DFT results

| Formula | Space group | Case | Theory | Remark | Net p spin on the atom (in its PAW sphere) [electrons] |
|---|---|---|---|---|---|
| alpha-Al₂O₃ | R-3c, #167 | C_Al–La_Al, charge +2, spin 1/2, about C1 symmetry, nucleus: O with 4 Al at 1.85 to 1.98 Å, 4.83 Å from the atom with the most spin | hybrid DFT (HSE06) | - | 0.015 |
| wurtzite AlN | P6₃mc, #186 | Ge_Al–O_N, charge +1, spin 1/2, about Cs symmetry, nucleus: N with 1 Ge at 1.89 Å and 3 Al at 1.90 to 1.93 Å, 1.89 Å from the atom with the most spin, mean of 2 alike | hybrid DFT (HSE06) | this charge is never the stable one | 0.053 |
| HfZrO₄ | Pc, #7 | Sc_Hf, polar orthorhombic phase, Hf and Zr in alternate (001) planes, charge +1, spin 1, about C1 symmetry, nucleus: O with 2 Hf at 2.02 to 2.23 Å and 1 Zr at 2.17 Å, 2.56 Å from the atom with the most spin | hybrid DFT (HSE06) | a lower, rearranged state exists | 0.082 |
| beta-Ga₂O₃ | - | Hf_Ga–Li_Ga, charge 0, spin 1/2, on the Ga site with 6 O at a mean 2.00 Å and the Ga site with 6 O at a mean 2.00 Å, about C1 symmetry, nucleus: O with 3 Ga at 1.84 to 1.96 Å, 2.99 Å from the atom with the most spin | hybrid DFT (HSE06) | - | 0.023 |